Task: estimate the hybrid DFT (HSE06) result for a slab cut parallel to the (100) plane of Cu1 Ti1 W1 (about 8 Å thick (on the ordered crystal's own axes)).
Answer: theoretical band gap 0.00 eV

Q: What does rVV10 give for neutral tellurium on the titanium site in Te2 Ti1 [R-3m] (36-atom cell) (remark: doubtful: it relaxed to a cell whose proportions differ from the given one's by over 8%)?
A: The average DOS within approximately ±0.4 eV of the Fermi level is 0.563 states/eV per atom.

Task: estimate the DFT (r2SCAN) result for a neutral hydrogen interstitial in Ca1 Ge2 Pd5 Y1 [P4/mmm] (36-atom cell, from the pure elements).
Answer: E_f 0.01 eV

Task: estimate the DFT (LDA) result for a (110)-oriented surface of triclinic CuWO4 [P-1] (3.4 Å film) (remark: not the ground state).
Answer: average DOS within approximately ±0.2 eV of the Fermi level 0.422 states/eV per atom and largest on-site spin moment 0.001 μ_B

Task: estimate the WC result for a (101)-oriented surface of body-centered tetragonal Sn [I4/mmm] (15.4 Å film) (remark: doubtful: it includes the strain energy of another functional's geometry).
Answer: surface energy 0.47 J m⁻²
As measured, Sn (phase not stated) has a mean surface energy of 0.68 J/m² (at melting point).

Q: What does DFT (r2SCAN) give for Ga substituting for In in a sheet of InSiTe3 (1 in 6)?
A: The electron affinity is 4.59 eV.

Task: estimate the DFT (r2SCAN) result for Ag1 Al3 Ga4 [C2/m].
Answer: shortest nearest-neighbor distance 2.669 angstrom

Q: What does DFT (PBEsol) give for La4Fe2AlGaC2 [I4/mmm] (remark: doubtful: the cell and its end members may not have kept one structure)?
A: The alloy formation enthalpy from the P4/mmm parent compounds La2FeGaC and La2FeAlC is 1.108 meV atom⁻¹.